First-principles data

Cu4AgF8 (space group C2/m), neutral copper vacancy (V(Cu)) (site 1 of 2), supercell of 26 atoms
functional: HISS
net spin moment of the cell: 7 μB
largest spin moment on one atom: 0.865 μB

Ru2NaKO6 (space group C2/c), cesium-on-potassium substitution (Cs(K)), 1 out of 4
functional: r2SCAN
remark: not the ground state; doubtful: two programs disagree under PBEsol
net spin moment of the cell: 8 μB

ZnGd2O4 (space group C2/m), neutral zinc vacancy (V(Zn)), supercell of 28 atoms
functional: r2SCAN
remark: doubtful
net spin moment of the cell: 54 μB
largest spin moment on one atom: 6.912 μB

Cu2Ba3Rb2Sb2S10 (space group C2/m), neutral antimony-on-sulfur antisite (Sb(S)) (next to 1 Cu and 1 S), supercell of 38 atoms
functional: r2SCAN
net spin moment of the cell: 1 μB
largest spin moment on one atom: 0.218 μB

Ti2La2SiO9 (space group C2/m), vanadium-on-titanium substitution (site 1 of 2), 1 out of 4
functional: AM05
remark: doubtful
net spin moment of the cell: 1 μB

YbCu2 (space group P63/mmc), Mn substituting for Cu (site 1 of 2), 1 in 24
functional: r2SCAN
remark: doubtful
net spin moment of the cell: 4.343 μB

WBa2O5 (space group Pnma), manganese-on-tungsten substitution (Mn(W)), 1 out of 4
functional: optB88-vdW
net spin moment of the cell: 1 μB
largest spin moment on one atom: 0.946 μB

MgLa2O4 (space group Cmce), Cu substituting for Mg, 1 in 4
functional: PBEsol+SOC
net spin moment of the cell: 0.996 μB
largest spin moment on one atom: 0.574 μB
largest orbital moment on one atom, in size: 0.027 μB

MnCd2SbO6 (space group C2/m), mercury-on-cadmium substitution (Hg(Cd)), 1 out of 8
functional: r2SCAN+rVV10
remark: not the ground state
net spin moment of the cell: 16 μB
largest spin moment on one atom: 3.452 μB

InSc5Y2N8 (space group R3m), carbon-on-nitrogen substitution (C(N)) (site 3 of 8), 1 out of 24
functional: PBEsol
remark: doubtful: the moment doesn't fit the electron count, so bands are partly filled on this k-mesh
net spin moment of the cell: 0.625 μB
largest spin moment on one atom: 0.304 μB

3R-AlCuO2, bismuth-on-copper substitution (Bi(Cu)), 1 out of 13
functional: r2SCAN
net spin moment of the cell: 2 μB

FeMnSr2O6 (space group P4/mmm), neutral strontium vacancy (V(Sr)), supercell of 40 atoms
functional: HSE12s
net spin moment of the cell: 26.02 μB
largest spin moment on one atom: 3.670 μB

monoclinic WO3 (space group P2_1/c), aluminum-on-tungsten substitution (Al(W)) (site 2 of 2), 1 out of 8
functional: optB88-vdW
net spin moment of the cell: 3 μB
largest spin moment on one atom: 0.848 μB

TiS2I2, antimony-on-sulfur substitution (Sb(S)) (site 1 of 2) in a sheet, 1 out of 12
functional: PBEsol
net spin moment of the cell: 1 μB
largest spin moment on one atom: 0.159 μB

RuK2Br6 (space group C2/m), neutral bromine vacancy (V(Br)) (2-fold site), supercell of 36 atoms
functional: LC-ωPBE
net spin moment of the cell: 7 μB
largest spin moment on one atom: 1.807 μB

wolframite-type TaInO4, germanium-on-tantalum substitution (Ge(Ta)), 1 out of 4
functional: PBEsol
net spin moment of the cell: 1 μB
largest spin moment on one atom: 0.257 μB

MgCu2SiSe4 (space group Pmn21), Re substituting for Si, 1 in 4
functional: MS-B86bl
net spin moment of the cell: 0.996 μB
largest spin moment on one atom: 0.613 μB

A-type Y2O3 (space group P-3m1), P substituting for O (6-fold site), 1 in 18
functional: r2SCAN+D3(BJ)
net spin moment of the cell: 1 μB

scheelite VLuO4, calcium-on-lutetium substitution (Ca(Lu)), 1 out of 4
functional: PBEsol
net spin moment of the cell: 0.920 μB
largest spin moment on one atom: 0.083 μB

MnZnCa3O6 (space group R-3c), cobalt-on-zinc substitution (Co(Zn)), 1 out of 4
functional: r2SCAN+rVV10
remark: not the ground state
net spin moment of the cell: 15 μB
largest spin moment on one atom: 2.645 μB

GaNaTe2 (space group I-42d), bismuth-on-tellurium substitution (Bi(Te)), 1 out of 16
functional: PBEsol
net spin moment of the cell: 0.990 μB
largest spin moment on one atom: 0.339 μB

Cd4MnS4Se (space group I-4), P substituting for S, 25% P
functional: LDA
net spin moment of the cell: 4 μB
largest spin moment on one atom: 3.458 μB

α-cristobalite SiO2 (space group P41212), neutral Si vacancy, 24-atom cell
functional: LAK
net spin moment of the cell: 4 μB
largest spin moment on one atom: 0.842 μB
median energy of the optical transitions: 4.234 eV

La2BaS4 (space group I-42d), potassium-on-barium substitution (K(Ba)), 1 out of 4
functional: r2SCAN
remark: doubtful: the moment doesn't fit the electron count, so bands are partly filled on this k-mesh
net spin moment of the cell: 0.849 μB
largest spin moment on one atom: 0.075 μB

MoNb2ZrS8 (space group P3m1), neutral sulfur vacancy (V(S)) (site 6 of 8), supercell of 36 atoms
functional: HSE06
net spin moment of the cell: 7.538 μB
largest spin moment on one atom: 0.596 μB

MgBa2B2O6 (space group R-3m), cadmium-on-boron substitution (Cd(B)), 1 out of 8
functional: r2SCAN
net spin moment of the cell: 1 μB
largest spin moment on one atom: 0.209 μB

half-Heusler RhHfAs (space group F-43m), neutral rhodium interstitial (Rh(i)), supercell of 24 atoms
functional: vdW-DF-C09
net spin moment of the cell: 1.074 μB
largest spin moment on one atom: 0.443 μB

FeBaS2O8 (space group P-3), neutral oxygen vacancy (V(O)) (3-fold site), supercell of 36 atoms
functional: vdW-DF-cx
net spin moment of the cell: 12 μB
largest spin moment on one atom: 3.605 μB

tetragonal MoBaO4, gadolinium-on-molybdenum substitution (Gd(Mo)), 1 out of 4
functional: PBEsol
net spin moment of the cell: 4 μB
largest spin moment on one atom: 6.505 μB

NaCaIrH6 (space group F-43m), neutral Na vacancy, 72-atom cell
functional: TM
net spin moment of the cell: 0.999 μB
largest spin moment on one atom: 0.192 μB

Sn3TiS6Se2 (space group P3m1), neutral sulfur vacancy (V(S)) (site 4 of 6), supercell of 36 atoms
functional: r2SCAN+D3(BJ)
net spin moment of the cell: 1.963 μB
largest spin moment on one atom: 0.530 μB

Bi2ScS4Br (space group C2/m), tellurium-on-bromine substitution (Te(Br)), 1 out of 6
functional: r2SCAN
net spin moment of the cell: 1 μB
largest spin moment on one atom: 0.684 μB